With PBEsol, we obtain for monoclinic Cd5Zn3S8 in Pm, #6 a theoretical band gap of 1.3 eV.
Calculations on monoclinic BaSi4O9 in C2, #5 with BLYP (remark: doubtful) yield a hole mass (harmonic mean over directions) of 2.207 m_e.